Simulation summary

## NaEu2S3 (No. 71)
r²SCAN results
density: 4.80 g/cm^3
formation energy with respect to competing phases: -43 meV/atom
cohesive energy of the solid: 4.50 eV per atom
density of states at the Fermi energy: 1.18 per eV per atom

## ScAlN2 (Pna21)
HSE06 results
average volume per atom: 12.1 Å3/atom

## Cu2CdGeTe2Se2 (No. 5)
r²SCAN results
magnetic moment: 0.00 μ_B/atom

## RbNTeO3F4 (No. 2)
HSE06 results
calculated Eg^dir: 5.66 eV
calculated band gap with SOC: 5.61 eV
density: 3.32 g/cm^3
formation energy with respect to competing phases: -22 meV/atom